Calculated properties

formula  space group  functional  remark  result
CoIrTa₄  P4/mcc, tetragonal  hybrid DFT (HSE06)  doubtful: it includes the strain energy of another functional's geometry  formation enthalpy -0.3 eV per atom
HfK₂H₂F₄  Amm2, orthorhombic  rSCAN  -  computed band gap Eg 4.0 eV